{"formula": "bismuth sesquioxide (Bi2O3)", "sg": "No. 56", "xc": "r2SCAN meta-GGA", "calculated Kane energy of the transition across the least direct gap [eV]": 0.00}
{"formula": "YSc3O6 (yttrium scandium oxide)", "sg": "No. 11", "xc": "r2SCAN meta-GGA", "calculated Kane energy of the transition across the least direct gap [eV]": 0.00}
{"formula": "BCa3O3Sb", "sg": "No. 194", "case": "gap: G0W0, wavelength: 589, thickness: 500", "xc": "r2SCAN meta-GGA", "calculated Kane energy of the transition across the least direct gap [eV]": 1.86}
{"formula": "BeCu2SiTe4", "sg": "No. 82", "xc": "r2SCAN meta-GGA", "calculated Kane energy of the transition across the least direct gap [eV]": 1.52}
{"formula": "Ga2S2Te", "sg": "No. 109", "case": "gap: G0W0, wavelength: 589, thickness: 500", "xc": "r2SCAN meta-GGA", "calculated Kane energy of the transition across the least direct gap [eV]": 0.50}
{"formula": "Pb2Pa2O7 (lead protactinium oxide)", "sg": "No. 65", "case": "gap: HSE06, wavelength: 589, thickness: 500", "xc": "r2SCAN meta-GGA", "calculated Kane energy of the transition across the least direct gap [eV]": 0.00}
{"formula": "In2Se4Te", "sg": "No. 87", "xc": "r2SCAN meta-GGA", "calculated Kane energy of the transition across the least direct gap [eV]": 1.85}
{"formula": "cadmium tetraphosphide (CdP4)", "sg": "No. 14", "xc": "r2SCAN meta-GGA", "calculated Kane energy of the transition across the least direct gap [eV]": 0.66}
{"formula": "Bi4O7 (bismuth oxide)", "sg": "No. 2", "xc": "r2SCAN meta-GGA", "calculated Kane energy of the transition across the least direct gap [eV]": 0.07}
{"formula": "Br4SeTl2", "sg": "No. 139", "case": "gap: HSE06, wavelength: 589, thickness: 500", "xc": "r2SCAN meta-GGA", "calculated Kane energy of the transition across the least direct gap [eV]": 0.00}
{"formula": "Cu2MgSSiTe3", "sg": "No. 8", "xc": "r2SCAN meta-GGA", "calculated Kane energy of the transition across the least direct gap [eV]": 0.83}
{"formula": "BiScO4 (bismuth scandium oxide)", "sg": "No. 109", "xc": "r2SCAN meta-GGA", "calculated Kane energy of the transition across the least direct gap [eV]": 0.00}